* H-covered Si(001)-2×1, reaction SiHCl3(g) + H* → SiHCl2* + HCl(g) (exchange with a surface group; the two bonds swap partners) at a surface Si atom, 2.36 nm² cell: ωB97M-V//r2SCAN+rVV10 with a CCSD(T) cluster correction (remark: not checked against measurements) transition-state energy relative to the adsorbed state 2.18 eV, saddle-point energy relative to the separated reactants 1.80 eV, Ea,rev (from adsorbed products) 1.46 eV, overall barrier height, largest energy difference between any state and a later, higher one, counting desorption 2.18 eV
* surface-hydroxylated bixbyite-structured Y2O3(111) bearing 3.1 bridge-bonded OH per nm², C atom (in C6H6N; bonded to H and 2 C; C-C 1.38 to 1.40 Å; one of 2 alike) of the adsorbed product of the step OH* + aniline → NHPh* + H2O, θ = 0.52 nm⁻²: r2SCAN+rVV10 (remark: the product may have lower forms) C–H bond length 1.08 Å, Δz above the uppermost heavy atom of the adsorbate-free surface 1.5 Å
* tungsten [Im-3m, #229], uniaxial strain ⊥ (100), zero transverse strain: r2SCAN strain energy at 1.2% tensile strain 3.9 meV atom⁻¹, strain energy at 3% tensile strain 23.5 meV atom⁻¹, strain energy at 6% tensile strain 87.4 meV atom⁻¹, strain energy at 9% tensile strain 182.7 meV atom⁻¹, strain energy at 12% tensile strain 302.0 meV atom⁻¹, strain energy at 15% tensile strain 438.0 meV atom⁻¹
* 4H-SiC [P63mc], C on Si's site next to O on C's site, 4H polytype, charge +2, Cs symmetry, local vibrational mode: the highest of 2: r2SCAN harmonic vibrational wavenumber 1014 cm^-1, ω_harm (¹²C → ¹³C at the defect's C) 994 cm^-1
* (101) face of low cristobalite (SiO2) bearing 4.9 F atoms per nm², etch step (*O)2SiF2 + HCl(g) → (*O)SiClF2 + *OH (HCl breaking the Si-O back bond; once the site has reacted with 1 HF), computational cell spanning 1.63 nm² in the surface plane: HSE06-D3(BJ)//r2SCAN+rVV10 (remark: r2SCAN+rVV10 missed its lab check on barriers) intrinsic activation barrier (referenced to the adsorbed reactants) 1.47 eV, relative TS energy (separated reactants = 0) 1.27 eV, reverse activation energy 0.89 eV, overall activation energy (maximum energy increase from any state to any subsequent state) 1.47 eV
* AlH3Br* + TiBr3* → TiHBr3* + AlH2Br* step on the (110) surface of Al3Ti with Al termination: harmonic transition-state theory on rev-vdW-DF2 (remark: this method missed its lab check on barriers; the program warned about an electronic state; no saddle was found on the path) log10 of the forward rate constant in site⁻¹ s⁻¹ at 200 °C and unit coverages 10.8, log10 of the forward rate constant in site⁻¹ s⁻¹ at 300 °C and unit coverages 11.3, log10 of the forward rate constant in site⁻¹ s⁻¹ at 400 °C and unit coverages 11.6
* a free-standing (111) film of 4 cation layers cut from polar orthorhombic (Pca21) ZrO2, polar axis c, 1×2 cell, with 1 × (O²⁻ added on the positive face and O²⁻ taken off on the negative face) per 92 Å² cell: one-shot HSE06 on r2SCAN+rVV10 orbitals and geometries (remark: not checked against measurements; the k-mesh can miss a band edge) ionization energy at the positive polar face 7.77 eV, ionization potential of the negatively polarized surface 7.53 eV, χ (P⁺ surface) 2.64 eV, electron affinity (EA) on the face with negative polarisation charge 2.40 eV, calculated bandgap energy (counting any surface states) 5.13 eV
* reaction CH3CH2C* → CH3CHC* + H* on Si-terminated ZrSi2(021) (axes c < a < b): harmonic transition-state theory on optB88-vdW//rev-vdW-DF2 (remark: the same calculation in rev-vdW-DF2 missed its lab check on barriers) log10 k_fwd (s⁻¹) at 200 °C 5.1, log10 k_fwd (s⁻¹) at 300 °C 6.4, log10 k_fwd (s⁻¹) at 400 °C 7.4, common logarithm of the rate constant of the back reaction in s⁻¹ per site, at 300 °C and unit coverages 6.4
* Al on W's site in free-standing monolayer 2H-WS2: rev-vdW-DF2 (remark: such values missed their lab check) double acceptor level (-/2-) above Ev 1.92 eV, double acceptor level (-/2-) below Ec -0.06 eV, position of the -1/-2 defect transition level relative to E_vac -4.01 eV
* gas-phase dissociation InMe(OiPr)⁺ → InMe + OiPr⁺ (rearranged): ωB97M-V//ωB97X-D3(BJ) (remark: not checked against measurements) energy of dissociation at 0 K 1.11 eV
* HNMe2 adsorbed on bare β-Si3N4(0001), coverage 0.67 per nm², intact: r2SCAN+rVV10 (remark: the surface is metastable, as it has a lower form) deformation energy of the surface 0.47 eV, E_def(adsorbate) 0.13 eV, interaction energy (E_int) of the distorted fragments, adsorbate and surface -3.60 eV, Ec^nl contribution to E_ads -0.29 eV
* the aqueous cleavage of the Si-O bond of Si(OH)F2-OSiH3 (a cluster model of SiO2) by HCl, 3 further explicit waters, etchant at 1 mol/L, its parts already together, associative path: DLPNO-CCSD(T)/CBS//B3LYP-D4 plus ωB97M-V/SMD solvation (remark: this method missed its lab check) ΔGRC relative to isolated reactants (T = 25 °C) 19.4 kJ/mol, Gibbs free energy of the first transition state (Si-Cl bond formation) relative to the separated reactants at 25 °C 56.2 kJ/mol, Gibbs free energy of the intermediate (adduct) relative to the separated reactants at 25 °C 54.3 kJ/mol, ΔG_TS2 (Si-O breaking + H transfer, T = 25 °C, relative to the free reactants) 84.5 kJ/mol, ΔG of the product complex vs. separated reactants (25 °C) 61.1 kJ/mol
* the reaction Ti(CH3CH(CH3)OH)(NH2)* → Ti(NH2)* + CH3CH(CH3)OH* on N/Ti-terminated TiN(100): harmonic transition-state theory on r2SCAN+rVV10//rev-vdW-DF2 (remark: the same calculation in rev-vdW-DF2 missed its lab check on barriers; only an estimate, as no saddle converged; a reactant or product has no intact minimum) common logarithm of the rate constant of the back reaction in s⁻¹ per site, at 300 °C and unit coverages 10.2
* single Cu adatom on clean MgO(100): HSE06//r2SCAN+rVV10 (remark: the same calculation in r2SCAN+rVV10 missed its lab check on barriers) hopping diffusion barrier E_hop along the lowest-barrier direction 0.480 eV
* cobalt [P63/mmc, #194], Sc substituting for Co at the basal ⟨a⟩ edge dislocation, Burgers vector b = 1/3⟨11-20⟩, dislocation line ∥ ⟨1-100⟩, glide plane (0001), defect spacing along the line 8.7 Å: RPBE dNN(Sc) in the bulk 2.61 Å, Löwdin charge of Sc in the bulk 0.00 e, Hirshfeld-projected atomic moment of scandium at a bulk site, away from the dislocation 0.35 μB
* neutral Sb atom interacting with a neutral Te atom in vacuum, for the lowest state found, signed by the polarity of the tellurium end: scalar-relativistic r2SCAN μ at 1.4 Å separation 0.81 D, μ at 1.5 Å separation 0.78 D, μ at 1.6 Å separation 0.73 D, μ at 1.8 Å separation 0.52 D, μ at 2 Å separation 0.18 D, μ at 2.2 Å separation -0.27 D